Simulation summary

Sn adatom on Ru(10-10)
functional: transition-state theory on RPBE with PBEsol's prefactor
remark: the same calculation in r2SCAN+rVV10 missed its lab check on barriers; the program warned about an electronic state; the slab's magnetism may be an artefact
jump rate per path along the easiest diffusion direction at 25 °C: 2.9e+08 s⁻¹
jump rate per path along the easiest diffusion direction at 100 °C: 1.9e+09 s⁻¹
jump rate per path along the easiest diffusion direction at 250 °C: 1.5e+10 s⁻¹
jump rate per path along the easiest diffusion direction at 400 °C: 5e+10 s⁻¹

aluminum nitride, iridium-for-aluminum substitution (IrAl), charge 0, spin 1, about C3v symmetry, nucleus: Al with 4 N at 1.85 to 1.89 Å, 3.16 Å from the atom with the most spin, mean of 6 alike
functional: HSE06
remark: the isotropic part lacks core polarization
²⁷Al isotropic hyperfine coupling constant: 6.60 MHz
axial part b of the aluminum-27 hyperfine interaction (A∥ = A_iso + 2b): 0.65 MHz